crystal & system & functional & remark & effect of solute on work of separation, per solute atom, Rice-Wang (positive = cohesion-enhancing, negative = embrittling), ground-state solute site on either fracture surface [eV] \\
\hline
Rh at the Σ19 (116)[1-10] symmetric tilt grain boundary in bcc Mo & one solute atom per 0.61 nm² & PBEsol & only its sign in r2SCAN was checked against measurements & -0.09 \\